According to r2SCAN+rVV10, the reaction Al(OiPr)* + F* + iPrOH(g) → Al(OiPr)2* + HF(g) at a top Al atom (originally bonded to 3 F and 3 O) on fluorinated α-phase Al2O3(0001) with 10.2 F per square nanometre (1.37 nm² cell of a rebuilt version of the surface) (remark: not checked against measurements; the surface has many rebuilt forms, and lower ones may exist) has a reaction energy of the ligand's uptake of -0.47 eV.
According to HSE06-D3(BJ)//r2SCAN+rVV10, the reaction Hf* + NMe3(g) → Hf(NMe3)* at a top Hf atom (originally bonded to 6 F; already out on the surface, 6.3 Å from its lattice site) on fluorinated monoclinic HfO2(-111), with 18.3 F per nm² (in a rebuilt form of the surface, 1.31 nm² cell) (remark: not checked against measurements; the surface has many rebuilt forms, and lower ones may exist; the surface is metastable, as it has a lower form) has a reaction energy of the ligand's uptake of -1.80 eV.
According to r2SCAN+rVV10, the reaction Al* + CO(g) → Al(CO)* at a top Al atom (originally bonded to 5 F) on amorphous AlF3 (a-AlF3) (1.39 nm² slab cell) (remark: not checked against measurements; a state may be metastable; one site of one small amorphous model) has a reaction energy of the ligand's uptake of -0.12 eV.
According to r2SCAN+rVV10, the reaction YI* + F* + SiI4(g) → YI2* + SiFI3(g) at a top Y atom (originally bonded to 3 O and 3 F) on fluorinated (111)-oriented slab of bixbyite Y2O3 with 3.1 × 10¹⁴ fluorine atoms per cm² (1.94 nm² slab cell) (remark: not checked against measurements; a state may be metastable) has a reaction energy of the ligand's uptake of -0.29 eV.
At the r2SCAN+rVV10 level, the reaction Sc* + N2H4(g) → Sc(N2H4)* at a top Sc atom (originally bonded to 5 F) on fivefold-coordinated site on ScF3(100) (1.62 nm² slab cell) (remark: not checked against measurements; includes a rearrangement of the surface) shows a reaction energy of the ligand's uptake of -2.07 eV.
According to rev-vdW-DF2//r2SCAN+rVV10, the reaction ZrI3* + F* + SiI4(g) → ZrI4* + SiFI3(g) at a top Zr atom (originally bonded to 6 F) on amorphous ZrF4 (a-ZrF4) (1.39 nm² slab cell) (remark: not checked against measurements; one site of one small amorphous model) has a reaction energy of the ligand's uptake of -0.11 eV.
At the ωB97M-V//r2SCAN+rVV10 level, the reaction Sn* + PEt3(g) → Sn(PEt3)* at a top Sn atom (originally bonded to 6 F) on SnF4(001) (1.65 nm² cell) (remark: not checked against measurements; a state may be metastable) shows a reaction energy of the ligand's uptake of -2.66 eV.
According to RPBE//r2SCAN+rVV10, the reaction Hf(acac)* + F* + Sn(acac)2(g) → Hf(acac)2* + SnF(acac)(g) at a top Hf atom (originally bonded to 6 F) on HfF4(-111) (1.78 nm² slab cell) (remark: not checked against measurements) has a reaction energy of the ligand's uptake of -0.05 eV.